First-principles data

Mg₈AgIn₂ (space group #123) was studied in r²SCAN, where its real permittivity ε′ at 633 nm equals -30 and its imaginary permittivity ε″ at 633 nm equals 19.
LaPd₈Pt₄ (space group #139) was studied in r²SCAN, where its real permittivity ε′ at 633 nm equals -7.5 and its imaginary permittivity ε″ at 633 nm equals 19.
Within r2SCAN+rVV10, Ba₇Bi₂AsO₂ (space group #139) is found to have a real permittivity ε′ at 633 nm of 9.4 and an imaginary permittivity ε″ at 633 nm of 4.4.
La₂NiPt₃As₄ (space group #115) was studied in r²SCAN, where its real permittivity ε′ at 633 nm equals 3.4 and its imaginary permittivity ε″ at 633 nm equals 15.
Within r²SCAN, Nb₂MoFe (space group #123) is found to have a real permittivity ε′ at 633 nm of 4.7 and an imaginary permittivity ε″ at 633 nm of 30.
Within r²SCAN, YMnNi2 (space group R-3m) is found to have a real permittivity ε′ at 633 nm of -4.1 and an imaginary permittivity ε″ at 633 nm of 21.
Within r²SCAN, Hf₅Pd₉P₇ (space group #38) is found to have a real permittivity ε′ at 633 nm of 4.9 and an imaginary permittivity ε″ at 633 nm of 20.
Sr₃Pd₃Cu₂ (space group #63) was studied in r²SCAN, where its real permittivity ε′ at 633 nm equals -1.3 and its imaginary permittivity ε″ at 633 nm equals 12.